Calculated properties

DFT-HSE06 run on LaPdSi (100) surface in I41md, 8.5 Å film finished: computed band gap = 0.00 eV
DFT-PBEsol run on Al5Mg7Sr in Cm, neutral helium at an interstitial site, 26-atom cell, from the pure elements finished: formation energy = 1.71 eV
DFT-HSE06 run on Sb2SnTe4 in R-3m, scandium replacing antimony, 1 in 8 (remark: doubtful: it includes the strain energy of another functional's geometry) finished: substitution energy = -3.32 eV
WC run on Ag2BaF8Ti in P2/m, neutral fluorine monovacancy (1-fold site), 36-atom cell, from the pure elements (remark: doubtful: it includes the strain energy of another functional's geometry) finished: formation energy = 4.43 eV
DFT-HSE06 run on ordered Cd0.5Zn0.5S0.8Se0.2 in Cm, neutral zinc monovacancy (site 4 of 5), 40-atom cell (remark: doubtful: the moment doesn't fit the electron count, so bands are partly filled on this k-mesh) finished: computed widest gap near the Fermi level = 1.873 eV, computed gap between filled and empty levels = 0.000 eV, net spin moment of the cell = 1 μB, largest spin moment on one atom = 0.307 μB
PBEsol+DMFT run on CoCr5 in Cmmm finished: largest lasting moment of a d shell in the paramagnet = 0.850 μB, largest instantaneous moment of a d shell = 2.060 μB
DFT-HSE06 run on NiCu5Al6 in Cmmm, (010) surface, 6.2 Å film (remark: doubtful: it includes the strain energy of another functional's geometry) finished: surface energy = 0.92 J/m²
DFT-HSE06 run on B2Pt3 (10-10) surface in R-3c, 5.1 Å film (remark: doubtful) finished: density of states within about 0.2 eV of the Fermi level = 0.238 states/eV per atom
DFT-PBEsol run on Pb5Sn2S5Se2 in Cm, Al substituting for Pb (site 1 of 5), 1 in 15 finished: substitution energy = 0.02 eV
optPBE-vdW run on S8SnTaW2, neutral sulfur monovacancy (next to 1 Ta and 2 W) in a sheet, 36-atom cell finished: density of states within about 0.4 eV of the Fermi level = 0.362 states/eV per atom
DFT-PBEsol run on ClCsHRb in R3m finished: elastic constant C33 = 20.73 GPa, elastic constant C44 = 10.13 GPa, Poisson's ratio (Hill average) = 0.258, longitudinal speed of sound in a polycrystal = 2.625 km/s, transverse speed of sound in a polycrystal = 1.500 km/s, elastic Debye temperature = 154.1 K
DFT-PBEsol run on Ag2AlF5, film with its surfaces parallel to the (010) planes, about 14 Å thick (on the ordered crystal's own axes), with Cl for the outermost F finished: ionization potential = 7.29 eV
DFT (LDA) run on Zr3ZnIn2 in P4/mmm, neutral O interstitial, 24-atom cell, from the pure elements (remark: doubtful: it includes the strain energy of another functional's geometry) finished: formation energy = -4.53 eV
DFT-r2SCAN run on Al2Ru3Ti in P4/mmm, neutral aluminum antisite on the ruthenium site (next to 8 Al), 24-atom cell, from the pure elements finished: formation energy = 0.06 eV
v2-sregTM run on SnTe3 in P4/nmm finished: density of states within about 0.2 eV of the Fermi level = 0.450 states/eV per atom
DFT-r2SCAN run on D022 InPd3, cobalt replacing palladium (site 1 of 2), 1 in 24 finished: density of states within about 0.4 eV of the Fermi level = 0.445 states/eV per atom, spin polarisation near the Fermi level = -10.02 %, net spin moment of the cell = 2.142 μB, largest spin moment on one atom = 2.107 μB